## OH-terminated amorphous SiO2 (4.1 OH nm⁻²), reaction C6H15Si* + H2O → C6H16OSi + H* at a full inhibitor layer of butyl(dimethylamino)dimethylsilane (bound by SiMe2(nBu)(NMe2) + H* → SiC6H15* + C2H7N; 2.1 per nm²), 1.45 nm² cell, gas at 10 Pa
transition-state theory on HSE06-D3(BJ)//r²SCAN+rVV10 results
remark: r2SCAN+rVV10 missed its lab check on layers' densities and losses; a higher saddle may lie on the way; one patch of a glass that a learned potential made; the slab has a lower form
log₁₀ of the net reaction rate per surface site (s⁻¹) at 150 °C, side reactions ignored: -13.3
log₁₀ of the net reaction rate per surface site (s⁻¹) at 250 °C, side reactions ignored: -10.7
log₁₀ of the net reaction rate per surface site (s⁻¹) at 350 °C, side reactions ignored: -9.0
log₁₀ of the net reaction rate per surface site (s⁻¹) at 450 °C, side reactions ignored: -7.7

## pristine Cu(100), reaction MoCl5 → MoCl4* + Cl* at a full inhibitor layer of butanethiol (bound by BuSH → C4H9S* + ½ H2; 5.9 per nm²), 1.01 nm² cell, gas at 10 Pa
transition-state theory on r²SCAN+rVV10 results
remark: not checked against measurements; a product has no bond to the surface, and might desorb; an unconfirmed saddle; each molecule is taken to wait as the bound ion; the adsorbed precursor is ionized, so this holds only at about one per cell; the product can fall back, so it assumes a further step that takes 1 s; with estimated vibrations
log₁₀ of the net reaction rate per surface site (s⁻¹) at 250 °C, side reactions ignored: -6.8
log₁₀ of the net reaction rate per surface site (s⁻¹) at 400 °C, side reactions ignored: -7.2
log₁₀ of the net reaction rate per surface site (s⁻¹) at 550 °C, side reactions ignored: -8.2

## bare TiN(100), reaction Mn(EtCp)2 → Mn(EtCp)* + EtCp* (Mn(EtCp)2 = bis(ethylcyclopentadienyl)manganese), 1.16 nm² cell, gas at 10 Pa
transition-state theory on r²SCAN+rVV10 results
remark: this method missed its lab check on sticking probabilities; a higher saddle may lie on the way; a lower path may exist; a structure isn't fully relaxed; crowded by its periodic images; the adsorbed molecule has a nearly broken bond; the gas's spin state is unsure; the product can fall back, so it assumes a further step that takes 1 s
log₁₀ of the net reaction rate per surface site (s⁻¹) at 150 °C, side reactions ignored: 4.2
log₁₀ of the net reaction rate per surface site (s⁻¹) at 250 °C, side reactions ignored: 4.2
log₁₀ of the net reaction rate per surface site (s⁻¹) at 350 °C, side reactions ignored: 3.6
log₁₀ of the net reaction rate per surface site (s⁻¹) at 450 °C, side reactions ignored: 1.0

## OH-terminated amorphous HfO2 (6.7 OH nm⁻²), reaction C5H10F3OSi* + H* → C5H11F3OSi at a full inhibitor layer of (dimethylamino)dimethyl(3,3,3-trifluoropropyl)silane (bound by SiMe2(C2H4CF3)(NMe2) + H* → SiC5H10F3* + C2H7N; 1.7 per nm²), 1.19 nm² cell
transition-state theory on ωB97M-V//r²SCAN+rVV10 results
remark: r2SCAN+rVV10 missed its lab check on layers' densities and losses; one patch of a glass that a learned potential made
log₁₀ of the net reaction rate per surface site (s⁻¹) at 150 °C, side reactions ignored: -10.1
log₁₀ of the net reaction rate per surface site (s⁻¹) at 250 °C, side reactions ignored: -4.4
log₁₀ of the net reaction rate per surface site (s⁻¹) at 350 °C, side reactions ignored: -0.6
log₁₀ of the net reaction rate per surface site (s⁻¹) at 450 °C, side reactions ignored: 2.1